| crystal | symmetry | case | method | ΔH_sol(S on N site) [eV] | E_sol(S_N) at the solubility limit [eV] | S_N defect relaxation volume ΔV_rel [Å3] |
|---|---|---|---|---|---|---|
| ZrTi3N4 | Cmmm | dilute S solute | r²SCAN | -0.48 | 2.26 | 11.2 |
| TiMoN₂ | Pmmn, orthorhombic | dilute S solute | r²SCAN | 2.21 | 3.67 | 10.2 |
| WC-type niobium nitride | - | dilute S solute | r²SCAN | 0.00 | 1.91 | 9.6 |
| eta-Ta₂N₃ | - | dilute S solute | r²SCAN | 0.93 | 1.91 | 9.6 |